First-principles data

tetragonal SrRuO3 (I4/mcm, no. 140), -2% uniaxial strain along [001]
functional: r2SCAN meta-GGA
remark: without LO-TO splitting
highest optical phonon frequency at Γ: 715 cm^-1

monoclinic InGaAlP3 (Cm, no. 8)
functional: GFN1-xTB (tight binding)
min. optical phonon freq. at Γ (imag. as negative): 68.61 cm^-1